Computed values

At the DFT (r2SCAN) level, intermetallic WMoNiRu (Pmmm) shows a W 5d electron count per atom (filled states) of 4.9, an E_F-referenced center of mass of the occupied W 5d partial DOS of -3.07 eV, a Mo 4d electron count per atom (filled states) of 5.3, an E_F-referenced center of mass of the occupied Mo 4d partial DOS of -2.99 eV, a Ni 3d electron count per atom (filled states) of 8.7 and an E_F-referenced center of mass of the occupied Ni 3d partial DOS of -2.23 eV.

At the DFT (r2SCAN) level, intermetallic BaCuSn₂ (Cmmm) shows a Sn 5p electron count per atom (filled states) of 3.2 and an E_F-referenced center of mass of the occupied Sn 5p partial DOS of -2.25 eV.

At the DFT (r2SCAN) level, skutterudite BaRu₄Sb₁₂ shows a Ba 5p electron count per atom (filled states) of 6.0, an E_F-referenced center of mass of the occupied Ba 5p partial DOS of -13.50 eV, a Ru 4d electron count per atom (filled states) of 7.7, an E_F-referenced center of mass of the occupied Ru 4d partial DOS of -1.70 eV, a Sb 5s electron count per atom (filled states) of 1.7 and an E_F-referenced center of mass of the occupied Sb 5s partial DOS of -8.98 eV.

At the r²SCAN+rVV10 level, LiEuBi (Pnma) shows a Eu 5d electron count per atom (filled states) of 1.5, a Eu 4f electron count per atom (filled states) of 6.9, an E_F-referenced center of mass of the occupied Eu 4f partial DOS of -0.34 eV, a Bi 6s electron count per atom (filled states) of 1.6, an E_F-referenced center of mass of the occupied Bi 6s partial DOS of -10.93 eV and a Bi 6p electron count per atom (filled states) of 4.1.

At the DFT (r2SCAN) level, Sc₆Ge₂AsS₃ (C2/m) shows a Sc 3d electron count per atom (filled states) of 1.8, an E_F-referenced center of mass of the occupied Sc 3d partial DOS of -2.92 eV, a Ge 4s electron count per atom (filled states) of 1.4, an E_F-referenced center of mass of the occupied Ge 4s partial DOS of -8.53 eV, a Ge 4p electron count per atom (filled states) of 3.4 and an E_F-referenced center of mass of the occupied Ge 4p partial DOS of -2.00 eV.

According to DFT (r2SCAN), TiFePtGa (F-43m) has a Ga 4s electron count per atom (filled states) of 1.2, an E_F-referenced center of mass of the occupied Ga 4s partial DOS of -7.69 eV, a Ga 4p electron count per atom (filled states) of 2.7 and an E_F-referenced center of mass of the occupied Ga 4p partial DOS of -3.84 eV.

According to DFT (r2SCAN), MgAl5 (P1) has an Al 3p electron count per atom (filled states) of 2.2 and an E_F-referenced center of mass of the occupied Al 3p partial DOS of -4.20 eV.

According to r²SCAN+rVV10, CsSi3As3 (Pbam) has a Cs 5p electron count per atom (filled states) of 6.0, an occupied Cs 5p band center relative to the valence band maximum of -8.90 eV, a Si 3p electron count per atom (filled states) of 2.6, an As 4s electron count per atom (filled states) of 1.6, an occupied As 4s band center relative to the valence band maximum of -10.37 eV and an As 4p electron count per atom (filled states) of 3.7.

According to DFT (r2SCAN), KEuSiS₄ (P2₁/m) has a S 3p electron count per atom (filled states) of 4.7 and an E_F-referenced center of mass of the occupied S 3p partial DOS of -1.95 eV.

At the r²SCAN+rVV10 level, C₆H₂₂BiCl₆N₃O (P1̄) shows a Bi 6p electron count per atom (filled states) of 1.5, an occupied Bi 6p band center relative to the valence band maximum of -3.05 eV, a C 2p electron count per atom (filled states) of 3.0, an occupied C 2p band center relative to the valence band maximum of -4.96 eV, an O 2p electron count per atom (filled states) of 5.0 and an occupied O 2p band center relative to the valence band maximum of -3.93 eV.

According to DFT (r2SCAN), the radium strontium palladium fluoride RaSrPdF₆ (Aea2) has a Pd 4d electron count per atom (filled states) of 8.4, an occupied Pd 4d band center relative to the valence band maximum of -1.16 eV, a F 2p electron count per atom (filled states) of 5.7 and an occupied F 2p band center relative to the valence band maximum of -3.75 eV.

According to r²SCAN+U, Li₂Pb₂CuB₄O₁₀ (C2/c) has a B 2p electron count per atom (filled states) of 1.1, an occupied B 2p band center relative to the valence band maximum of -5.29 eV, an O 2p electron count per atom (filled states) of 5.0 and an occupied O 2p band center relative to the valence band maximum of -3.55 eV.

According to DFT (r2SCAN), the rubidium cobalt plutonium sulfide RbCoPu₂S₄ (Cmcm) has a Rb 4p electron count per atom (filled states) of 6.0, an E_F-referenced center of mass of the occupied Rb 4p partial DOS of -11.63 eV, a Co 3d electron count per atom (filled states) of 7.7, an E_F-referenced center of mass of the occupied Co 3d partial DOS of -2.29 eV, a Pu 6d electron count per atom (filled states) of 2.1 and a Pu 5f electron count per atom (filled states) of 5.4.

According to DFT (r2SCAN), intermetallic YAg₄ (I4/m) has an Y 4d electron count per atom (filled states) of 2.3, an E_F-referenced center of mass of the occupied Y 4d partial DOS of -2.41 eV, an Ag 4d electron count per atom (filled states) of 9.8 and an E_F-referenced center of mass of the occupied Ag 4d partial DOS of -5.03 eV.

At the DFT (r2SCAN) level, the cesium europium fluoride Cs₃EuF₆ (R3̄m) shows a F 2p electron count per atom (filled states) of 5.7 and an occupied F 2p band center relative to the valence band maximum of -2.54 eV.

At the DFT (r2SCAN) level, L21 LaAu₂In shows a La 5d electron count per atom (filled states) of 2.4, an E_F-referenced center of mass of the occupied La 5d partial DOS of -2.87 eV, a La 4f electron count per atom (filled states) of 0.2, an E_F-referenced center of mass of the occupied La 4f partial DOS of -2.55 eV, an Au 5d electron count per atom (filled states) of 9.6 and an E_F-referenced center of mass of the occupied Au 5d partial DOS of -4.52 eV.

According to r²SCAN+rVV10, C₈H₈Cl₂CuNO₂ (P1̄) has a C 2p electron count per atom (filled states) of 2.6, an occupied C 2p band center relative to the valence band maximum of -5.77 eV, an O 2p electron count per atom (filled states) of 4.6, an occupied O 2p band center relative to the valence band maximum of -4.82 eV, a Cl 3p electron count per atom (filled states) of 5.7 and an occupied Cl 3p band center relative to the valence band maximum of -2.23 eV.

At the DFT (r2SCAN) level, intermetallic Au₅Zn (P4/mmm) shows an Au 5d electron count per atom (filled states) of 9.8, an E_F-referenced center of mass of the occupied Au 5d partial DOS of -4.48 eV, a Zn 3d electron count per atom (filled states) of 10 and an E_F-referenced center of mass of the occupied Zn 3d partial DOS of -7.93 eV.

According to r²SCAN+U, VSbO₂Cl (P2₁/m) has a V 3d electron count per atom (filled states) of 3.5, an occupied V 3d band center relative to the valence band maximum of -1.31 eV, a Sb 5s electron count per atom (filled states) of 1.6, an occupied Sb 5s band center relative to the valence band maximum of -8.12 eV, a Sb 5p electron count per atom (filled states) of 1.5 and an occupied Sb 5p band center relative to the valence band maximum of -5.61 eV.

At the DFT (r2SCAN) level, the barium magnesium gold silicide BaMgAu₅Si₂ (P4/mmm) shows a Ba 5p electron count per atom (filled states) of 6.0, an E_F-referenced center of mass of the occupied Ba 5p partial DOS of -14.21 eV, an Au 5d electron count per atom (filled states) of 9.7, an E_F-referenced center of mass of the occupied Au 5d partial DOS of -5.00 eV, a Si 3p electron count per atom (filled states) of 3.4 and an E_F-referenced center of mass of the occupied Si 3p partial DOS of -3.56 eV.

According to DFT (r2SCAN), Na2Ti3O7-type Li₂Ti₃O₇ has a Ti 3d electron count per atom (filled states) of 2.0, an occupied Ti 3d band center relative to the valence band maximum of -2.79 eV, an O 2p electron count per atom (filled states) of 4.9 and an occupied O 2p band center relative to the valence band maximum of -1.98 eV.

At the r²SCAN+U level, ordered CuGa₀.₅Al₀.₅O₅As (P2₁) shows a Cu 3d electron count per atom (filled states) of 9.2, an occupied Cu 3d band center relative to the valence band maximum of -2.84 eV, a Ga 4s electron count per atom (filled states) of 0.5, an occupied Ga 4s band center relative to the valence band maximum of -5.96 eV, a Ga 4p electron count per atom (filled states) of 0.8 and an occupied Ga 4p band center relative to the valence band maximum of -3.67 eV.

According to DFT (r2SCAN), the yttrium scandium iridium silicide Y₃Sc₃IrSi₂ (P6̄2m) has an Y 4d electron count per atom (filled states) of 2.1, an E_F-referenced center of mass of the occupied Y 4d partial DOS of -1.97 eV, a Sc 3d electron count per atom (filled states) of 1.7, an E_F-referenced center of mass of the occupied Sc 3d partial DOS of -1.88 eV, an Ir 5d electron count per atom (filled states) of 8.0 and an E_F-referenced center of mass of the occupied Ir 5d partial DOS of -3.05 eV.

At the r²SCAN+U level, CaNiH₃BP₂O₁₀ (C2/c) shows a P 3p electron count per atom (filled states) of 1.1, an occupied P 3p band center relative to the valence band maximum of -5.59 eV, an O 2p electron count per atom (filled states) of 5.1 and an occupied O 2p band center relative to the valence band maximum of -3.41 eV.